DFT results

| formula | system | functional | remark | ε(+1/-1) − E_VBM (monolayer WSe₂) [eV] | (+1/-1) transition level below the conduction band minimum of monolayer WSe₂ [eV] | Et − Ev (+1/-1), a-Al₂O₃ [eV] | EC − Et (+1/-1, a-Al₂O₃) [eV] |
|---|---|---|---|---|---|---|---|
| near-interface hydrogen interstitial in a-Al₂O₃/ML-WSe₂ | amorphous Al₂O₃ layer, 3.3 Å away from interface 2, bonded to 1 oxygen when the charge is +1 and to 2 aluminum when it is -1 | HSE06+D3(BJ) | one site in one model; includes a wider rearrangement of the stack; this method missed its lab check | 1.28 | 0.47 | 3.55 | 1.89 |